[OFR2] Sc2Cu2Al2InSn (Cmmm) (remark: doubtful: it includes the strain energy of another functional's geometry): energy of mixing ΔE_mix (reference states: ScCuAlSn and ScCuAlIn, both in space group Pmmm) = -4.873 meV atom⁻¹